dried a-SiO₂ with strained, exposed Si sites and 1.4 free OH/nm², reaction HfCp(NMe2)3 → Hf(C5H5)(NMe2)2* + NMe2* (opening one of the surface's Si-O bonds; HfCp(NMe2)3 = (cyclopentadienyl)tris(dimethylamido)hafnium), 1.45 nm² supercell, gas pressure 10 Pa
functional: transition-state theory on ωB97M-V//r²SCAN+rVV10
remark: r2SCAN+rVV10 missed its lab check on sticking probabilities; a lower path may exist; an unconfirmed saddle; one patch of a glass that a learned potential made; the adsorbed molecule has a nearly broken bond; the slab has a lower form; with estimated vibrations
log10(r_net / s⁻¹) per site at 150 °C, competing reactions neglected: 1.4
log10(r_net / s⁻¹) per site at 250 °C, competing reactions neglected: 3.9
log10(r_net / s⁻¹) per site at 350 °C, competing reactions neglected: 4.0
log10(r_net / s⁻¹) per site at 450 °C, competing reactions neglected: 4.0